- ScThS<sub>3</sub> (space group Cmcm, #63): r2SCAN+rVV10 cell volume per atom 21.3 Å³/atom
- Ba<sub>2</sub>Fe<sub>4</sub>OS<sub>5</sub> (space group Pmm2, #25): r2SCAN E<sub>form</sub> -1.32 eV/atom